O4 Si1 Sn1 in No. 173 by r2SCAN-L => cell volume per atom 19 Å^3/atom
Ga1 In1 Se1 Te1 in No. 186, sheet, 2 layers by r2SCAN+rVV10 (remark: doubtful) => electron affinity 4.5 eV